At the PBEsol level, vacancy-ordered double perovskite cesium hexaiodostannate(IV) (ε_biax = -1% in the (001) plane) (remark: without LO-TO splitting) shows a highest optical phonon frequency at Γ of 158 cm-1.
At the PBEsol level, Sn3GeSi2N8 in Pm (+1.5% biaxial strain in the (100) plane) shows a strain energy per atom of 4.879 meV atom⁻¹ and an average in-plane stress (σ_xx + σ_yy)/2 (tensile > 0) of 3.957 GPa.
At the rigid-ion Morse (force field) level, ScAlO3 in Pm-3m (remark: without LO-TO splitting) shows a highest optical phonon frequency at Γ of 835 cm-1.
According to PBE, TaNbO5 in Pmm2 has a formation energy from the elements of -2.8 eV atom⁻¹.
According to PBE, Cs2AgAsCl6 in P4/mmm has a density of states within about 0.2 eV of the Fermi energy of 0.144 states/eV per atom.
At the PBE+D3(BJ) level, tetragonal perovskite CsAgF3 (ε_biax = +4.5% in the (001) plane) shows a density of states within about 0.2 eV of the Fermi energy of 0.195 states/eV per atom.
According to PBEsol, HfWCo in Fmmm (ε_biax = -1.5% in the (100) plane) has a density of states within about 0.2 eV of the Fermi energy of 0.819 states/eV per atom and an average in-plane stress (σ_xx + σ_yy)/2 (tensile > 0) of -6.456 GPa.
According to r²SCAN+rVV10, 1T-niobium(IV) selenide (ε_biax = -1.5% in the (0001) plane) has a lowest optical-branch frequency at the BZ center (negative for an imaginary mode) of 152.8 cm-1.
According to PBE, ordered Sc0.6Ga0.4N in I4/mmm (ε_biax = -1.2% in the (001) plane) has a strain energy per atom of 3.568 meV atom⁻¹ and an average in-plane stress (σ_xx + σ_yy)/2 (tensile > 0) of -4.516 GPa.
At the PBEsol level, ZrTa7C8 in I4/mmm shows a formation energy from the elements of -0.7 eV atom⁻¹.
According to RPBE, HgZnSSe in R3m (remark: without LO-TO splitting) has a highest optical phonon frequency at Γ of 288 cm-1.
According to PET-OMat-S (machine-learned potential), YBiSbO4Br in I4/mmm (remark: without LO-TO splitting) has a highest optical phonon frequency at Γ of 545 cm-1.
According to PET-MAD-S 1.6 (machine-learned potential), TiSn3S8 in R-3m (remark: without LO-TO splitting) has a highest optical phonon frequency at Γ of 343 cm-1.
At the r2SCAN level, Mg2ScNbO6 in P4/mmm shows a m_e* of 0.34 mₑ.
At the HSE06@PBE level, In3P2As in Cm (ordered Cm structure with 50% unlike-atom pairs) shows a computed bandgap of 0.9 eV.
At the PBE+D3(BJ) level, ordered GaSe0.5S0.5 in P-6m2 (at 2 GPa) shows a lattice parameter a of 3.638 Å, a cell parameter along the c axis of 15.21 Å, a density of 4.770 g/cc, a mean nearest-neighbour distance of 2.388 Å, a shortest Se nearest-neighbour distance of 2.433 Å and a longest Se–X distance (X = first-shell neighbor) of 2.433 Å.